DFT results

Fe13Ge3 (Amm2)
functional: DFT (r2SCAN)
magnetisation: 2.01 T
spin polarisation at Fermi level: -40 %

tetragonal CoPt₄Be (P4/mmm)
functional: DFT (r2SCAN)
magnetisation: 0.41 T
spin polarisation at Fermi level: -41 %